Simulation summary

PET-MAD-S 1.6 (machine-learned potential) predicts that orthorhombic VW4Sn (Amm2, no. 38) has a G_VRH of 81.80 GPa, a Young's modulus (Voigt–Reuss–Hill average) of 219.3 GPa, a frequency of the highest optical mode at Γ in the computed cell of 252.9 1/cm, a V5Sn–W5Sn mixing energy (Cmmm endmembers as reference) of 0.355 meV per atom, a Poisson's ratio from the Hill-averaged bulk and shear moduli of 0.340 and a longitudinal wave velocity of the polycrystalline aggregate of 4.661 km/s.

GGA-PBEsol predicts that CaZrSiGeO7 (P1) has a G_VRH of 57.40 GPa, a Young's modulus (Voigt–Reuss–Hill average) of 151.1 GPa, a frequency of the highest optical mode at Γ in the computed cell of 926.3 1/cm, a Poisson's ratio from the Hill-averaged bulk and shear moduli of 0.316, a longitudinal wave velocity of the polycrystalline aggregate of 7.313 km/s and a vt (polycrystal) of 3.791 km/s.